DFT results

Calculations on triclinic Na4O5W [P-1] with r²SCAN (remark: without LO-TO splitting) yield a maximum zone-center phonon frequency (no LO-TO splitting) of 791 cm-1.
Calculations on In3AlN4 [Cm] with r²SCAN (remark: without LO-TO splitting) yield a maximum zone-center phonon frequency (no LO-TO splitting) of 645 cm-1.
With r²SCAN, we obtain for Ti3Pt4Bi2Sb2 [I-42m] (remark: without LO-TO splitting) a maximum zone-center phonon frequency (no LO-TO splitting) of 263 cm-1.
Calculations on rhombohedral BiInO3 [R-3] with r²SCAN (remark: without LO-TO splitting) yield a maximum zone-center phonon frequency (no LO-TO splitting) of 549 cm-1.
Calculations on orthorhombic ordered In1.5Ga0.5O3 [Cmc21] with r²SCAN (remark: has imaginary modes; without LO-TO splitting) yield a maximum zone-center phonon frequency (no LO-TO splitting) of 692 cm-1.
With r2SCAN+U, we obtain for monoclinic O9Sc2Ti4 [Cc] (remark: without LO-TO splitting) a maximum zone-center phonon frequency (no LO-TO splitting) of 678 cm-1.
Calculations on Al2ClH6LiO6 layered double hydroxide with r2SCAN+rVV10 (remark: without LO-TO splitting) yield a maximum zone-center phonon frequency (no LO-TO splitting) of 3715 cm-1.
With r²SCAN, we obtain for CaSc2HfO6 [R3] (remark: without LO-TO splitting) a maximum zone-center phonon frequency (no LO-TO splitting) of 664 cm-1.